First-principles data

RbCdBrCl$_{2}$ (space group #127) by HSE -> computed electronic band gap E$_{g}$ with SOC included 3.12 eV